amorphous In-Ga oxide (In:Ga = 3:1), O atom (bonded to 3 In; 2.74 Å from the defect) at an O vacancy holding one H (charge +1; as H on metal; the missing O was bonded to 4 In; nearest metals In at 1.9 Å, In at 2.3 Å, In at 2.6 Å, In at 2.8 Å and In at 3.3 Å) | DFT (r2SCAN) (remark: not checked against measurements; a learned potential made the glass; without the cell's charged background, about 0.2 eV higher per unit of positive charge; with the core hole its sign may differ) | initial-state O 1s core-level binding energy shift relative to the O average in the defect-free film: -0.21 eV | initial-state contribution to the O 1s binding energy shift, referenced to the same atom with no defect present: 0.24 eV
W2C in P-31m, Pt interstitial defect (Pt(i)) | DFT (r2SCAN) | q_Bader(Pt): -0.56 e | atomic magnetic moment of platinum: 0 Bohr magnetons | relaxation volume ΔV_rel: 15.8 Å³ | d_min(Pt-C): 2.16 Å | d_min(Pt-W): 2.53 Å
reaction 7/11 ZrSi2(s) + SiH3N(CH3)2(g) → 1/11 Si3N4(s) + 2 SiC(s) + 7/11 ZrN(s) + 9/2 H2(g) | RPBE//rev-vdW-DF2 (remark: not checked against measurements) | electronic contribution to the reaction energy: -0.78 eV | Gibbs reaction energy at 200 °C, all gases at 1 bar each: -3.07 eV | Gibbs reaction energy at 300 °C, all gases at 1 bar each: -3.39 eV | Gibbs reaction energy at 400 °C, all gases at 1 bar each: -3.73 eV
a-In–Ga–Zn–O with cation ratio In:Ga:Zn = 2:3:1, In atom (bonded to 6 O at 2.06 to 2.39 Å), defect-free, melt-quenched sample 5 | LAK on r²SCAN geometries (remark: such values missed their lab check, which had only other elements; a learned potential made the glass) | quadrupole coupling constant C_Q of ¹¹⁵In: 147 MHz
free-standing (001) slab of tetragonal (P42/nmc) Hf0.5Zr0.5O2 with 8 cation layers, indexed with a = 3.6 Å, b = 3.6 Å, c = 5.2 Å, Hf and Zr on alternating planes, each surface with 2 × (2 F in place of one O) per 26 Å² | r²SCAN+rVV10 (remark: not checked against measurements; it may have no barrier to the lower form; only metastable) | average cation Bader charge in cation layer 7 (counted from the surface with the higher vacuum level): 2.69 e | average cation Bader charge in cation layer 8 (counted from the surface with the higher vacuum level): 2.71 e
reaction Pt(CH3)2(cod)(g) + 10 N2H4(g) → Pt(s) + 10 HCN(g) + 9 H2(g) + 10 NH3(g), cod: 1,5-cyclooctadiene | optB88-vdW//rev-vdW-DF2 (remark: this method missed its lab check, putting depositions too far uphill) | electronic contribution to the reaction energy: 2.27 eV | Gibbs reaction energy at 200 °C, all gases at 1 bar each: -13.20 eV | Gibbs reaction energy at 300 °C, all gases at 1 bar each: -15.79 eV | Gibbs reaction energy at 400 °C, all gases at 1 bar each: -18.42 eV
defect-free freestanding 1H-MoS2 monolayer with one F atom on it, in its as-landed position | r²SCAN+rVV10 (remark: within the noise) | wavenumber of the guest's 3rd highest vibration in the harmonic approximation (sheet immobilized): 94 1/cm
aqueous-phase reaction of HF2⁻ with Si(SiH3)F2-SiH3 (Si cluster model) that breaks the Si-Si bond, microsolvated by 2 extra waters, 1 mol/L etchant, associative route | r²SCAN-D4/SMD//B3LYP-D4 (remark: this method missed its lab check) | Gibbs free energy barrier at 25 °C (largest rise from the reactants or any preceding minimum): 57.6 kJ/mol | log10(k_Eyring/s⁻¹) per bond at 25 °C with 1 mol/L etchant: 2.7
amorphous indium gallium tin oxide (In:Ga:Sn = 1:1:1 in atomic ratio) with interstitial hydrogen, q = -1, d(H–Ga) = 1.57 Å, d(H–In) = 2.26 Å, d_min(H···O) = 2.19 Å | DFT (r2SCAN) (remark: a learned potential made the glass; this method's wavenumbers just missed their lab check) | wavenumber of the stiffest harmonic H mode: 1924 1/cm | Bader atomic charge of H: -0.43 e
α-cristobalite SiO2(101) surface with 4.9 single silanol groups per nm², band of the Si-O stretch of O bonded to Hf and Si (mixed with the Hf-O stretch of O bonded to Hf and Si; one mode per cell) at the reacting site after the step O-H* + Hf(MeCp)2Me(OMe) → O-Hf(MeCp)Me(OMe)* + MeCpH, lateral cell size 1.6 nm² | DFT (PBEsol) (remark: not checked against measurements; the product may have lower forms) | infrared intensity per cell for polarization perpendicular to the surface: 420 km/mol
monoclinic HfO2 in P2_1/c, Nb–Si defect pair (NbHf–SiHf), charge -2, spin 1/2, about C1 symmetry, nucleus: Hf with 7 O at 2.04 to 2.23 Å, 5.21 Å from the atom with the most spin | r²SCAN on HSE06 geometries (remark: hardly checked against measurements for such a metal; may be spin-contaminated; the isotropic part lacks core polarization) | ¹⁷⁷Hf isotropic hyperfine parameter a_iso: -14.0 MHz | axial part (A∥ − A_iso)/2 of the ¹⁷⁷Hf hyperfine tensor: -0.82 MHz
BN, primary knock-on boron atom, hexagonal BN structure, bonded to 3 N, 192-atom cell at 0 K, at r2SCAN+rVV10's lattice, kicked about 3° off [0001], 88° from pointing at a bonded neighbour, on a line that passes 0.2 Å from the N atom 3.2 Å ahead, one trajectory after a recoil of 39.1 eV | RPBE on r²SCAN geometries (remark: not checked against measurements) | maximum potential energy along the trajectory relative to the perfect crystal: 28.73 eV
reaction Ru(hfac)2(CO)2* → Ru(hfac)(CO)2* + hfac* on Ru(0001) precovered with 15.7 Zn per nm², 1.59 nm² cell, hfac: hexafluoroacetylacetonate | rev-vdW-DF2 (remark: this method missed its lab check on clean surfaces' barriers; DFT didn't follow the whole path) | barrier height from the adsorbed reactant to the transition state: 1.14 eV | ETS − E(gas-phase reactant): 0.69 eV
adsorbed NO on the Si/Ti-terminated (0001) surface of Ti5Si3, simulation cell of 1.44 nm² in the surface plane | rev-vdW-DF2 (remark: the surface itself rearranges; at best metastable in rev-vdW-DF2; the program warned about an electronic state; may be far too high, as forms that rebuild the surface were set aside) | work function at an adsorbate density of 9.0 nm⁻²: 5.75 eV | q_Bader per adsorbate (average, 9.0 nm⁻²): -1.33 e
SiHCl2 adsorbed on Si-terminated MnP-type RhSi(011) (axes b < a < c) precovered with 12.6 Si per nm², simulation cell of 1.58 nm² in the surface plane | optB88-vdW//rev-vdW-DF2 (remark: the same calculation in rev-vdW-DF2 missed its lab check on clean surfaces; an adsorbed state may be short-lived; the search may have missed a lower arrangement of the layer) | E_ads − E_ads(clean surface), positive if weaker: 0.48 eV
restructured clean m-ZrO2(001) after substituting 2 F for each of 8.4 O atoms per nm², lateral cell area of 1.07 nm² | RPBE//r²SCAN+rVV10 (remark: a rebuilt layer, which a real surface needn't reach) | vacuum level offset between the modified and unmodified surfaces (modified minus unmodified), referenced to the bulk-like region of the slab: 1.34 eV